According to GGA-PBEsol, the (100) surface of Sr2Ti2As2OF2 [I4/mmm] (8.0 Å film) has a surface energy of 1.10 J/m2.

According to HSE, the (010) facet of monoclinic Ca2PbSnO6 [P21/c] (film thickness 8.7 Å) has a surface energy of 1.18 J/m2.

According to HSE, the (001) facet of monoclinic Mg2PdAu8 [C2/m] (film thickness 6.2 Å) (remark: doubtful: it includes the strain energy of another functional's geometry) has a surface energy of 1.07 J/m2.

At the PET-OMat-S (machine-learned potential) level, the (110) facet of tetragonal Mg3La4Sc [P4/mmm] (film thickness 11.0 Å) shows a surface energy of 0.66 J/m2.

At the MACE-MPA-0 (machine-learned potential) level, the (11-20) facet of trigonal FeCo5Pd2 [P3m1] (film thickness 3.8 Å) shows a surface energy of 2.08 J/m2.

According to r²SCAN, the (100) facet of tetragonal SrHfPt [P4/nmm] (film thickness 4.7 Å) has a surface energy of 0.98 J/m2.

At the r2SCAN+SOC level, the (110) facet of monoclinic Sc2Hf2N3 [C2/m] (film thickness 9.1 Å) (remark: doubtful: it includes the strain energy of another functional's geometry) shows a surface energy of 2.47 J/m2.

At the r2SCAN+rVV10 level, the (100) facet of tetragonal ordered Mg0.5Zn0.5O [P4/nmm] (film thickness 4.5 Å) shows a surface energy of 2.42 J/m2.

At the GAM level, the (001) facet of orthorhombic Ti5WRu6 [Immm] (film thickness 19.4 Å) (remark: doubtful: it includes the strain energy of another functional's geometry) shows a surface energy of 2.84 J/m2.

According to GGA-PBEsol, the (110) facet of tetragonal Ti2NbCo [P4/mmm] (film thickness 6.4 Å) has a surface energy of 2.26 J/m2.

At the GGA-PBEsol level, the (110) facet of orthorhombic BaPdS2 [Cmcm] (film thickness 5.7 Å) shows a surface energy of 0.38 J/m2.

According to BEEF-vdW, the (101) facet of tetragonal Ti5GeSb2 [I4/mcm] (film thickness 11.5 Å) (remark: doubtful: it includes the strain energy of another functional's geometry) has a surface energy of 1.51 J/m2.

According to r²SCAN, the (10-10) facet of trigonal CdZn2S3 [P31m] (film thickness 11.7 Å) has a surface energy of 0.44 J/m2.

According to HSE, the (110) surface of MoGeSi [P4/mmm] (9.2 Å film) (remark: doubtful: it includes the strain energy of another functional's geometry) has a surface energy of 2.24 J/m2.

At the GGA-PBEsol level, the (100) facet of tetragonal BaMnPF [P4/nmm] (film thickness 5.9 Å) shows a surface energy of 0.88 J/m2.

According to HSE, the (010) surface of Rb2CaZn2Se4 [C2/m] (8.2 Å film) has a surface energy of 0.48 J/m2.